DFT results

Compound; Space group; System; Functional; Remark; Result; experiment
double perovskite Ba₂NaOsO₆; -; neutral barium monovacancy (V_{Ba}), 30-atom cell, chemical potentials of the pure elements; WC; doubtful: it includes the strain energy of another functional's geometry; energy of formation 6.82 eV; -
ordered GaSe₀.₇₅S₀.₂₅; P3m1; arsenic-for-sulfur substitution (As_{S}), 1 of 4 replaced; PBE+D3(BJ); -; "calculated largest gap near EF 0.573 eV; calculated energy gap between occupied and unoccupied states 0.000 eV"; -
BN; F-43m; -; PBE; -; "unit cell dimension a 3.626 Å; D_calc 3.459 g/cm^3; mean nearest-neighbour distance 1.570 Å; smallest interatomic separation 1.570 Å"; a = 3.618 Å (zincblende), density 3.49 g/cm³ (cubic, polycrystal, compact pressed at 2440 C, no residual graphitic BN, water immersion)
(11-20)-oriented PbCdSSe surface; R3m; 8.3-Å-thick slab; HSE06@PBE; -; calculated energy gap 2.10 eV; -
(11-20)-oriented InAlAsSb surface; R3m; 8.8-Å-thick slab; LDA; doubtful: it includes the strain energy of another functional's geometry; specific surface energy 0.65 J/m²; -
ordered Hf₀.₅Zr₀.₅; P-6m2; neutral hafnium antisite on the zirconium site (Hf_{Zr}), calculated in a cell of 36 atoms; PBE; -; density of states within about 0.4 eV of the Fermi energy 1.009 states/eV per atom; -
ordered Ta₀.₈Nb₀.₂N; P-6m2; neutral hydrogen interstitial (Hᵢ), 40-atom cell, chemical potentials of the pure elements; PBEsol; -; energy of formation 0.99 eV; -
(110)-oriented Fe₄Ni surface; I4/m; 4.4-Å-thick slab; EAM (force field); -; specific surface energy 1.80 J/m²; -
SnGe2SiO8; C2; -; r²SCAN; -; "D_calc 3.849 g/cm^3; mean nearest-neighbour distance 1.712 Å; unit cell dimension a 7.043 Å; length of lattice vector b 7.012 Å; c 7.339 Å; lattice angle β of the conventional cell 90.20 deg"; -
rock-salt NaBr; -; tellurium-for-bromine substitution (Te_{Br}), 1 of 16 replaced; PBEsol; -; "net spin magnetisation per cell 1 Bohr magnetons; max. atomic spin moment ms 0.396 Bohr magnetons"; -
GaAlNAs; P3m1; (11-20) surface, 5.4 Å film; PBEsol; -; electron affinity χ 4.63 eV; -
Sn₂Ge₂SeTe₃; Pm; atomically thin sheet, thickness 1 layer; rev-vdW-DF2; doubtful; electron affinity χ 3.78 eV; -
(11-20)-oriented Cs₂PtC₂ surface; P-3m1; 5.8-Å-thick slab; PBE; -; electron affinity χ 0.68 eV; -
TeSe₅; P1; neutral selenium self-interstitial (Seᵢ), calculated in a cell of 30 atoms; PBE; -; maximum atomic displacement in the host lattice 2.029 Å; -
Tl₂Ti₂AsPSe₁₀; Cm; atomically thin sheet, thickness 1 layer; HSE06; -; ionization potential (IP) 6.16 eV; -
SnGeO4; I41md; (110) surface, 7.0 Å film; HSE06@PBE; -; electron affinity χ 6.14 eV; -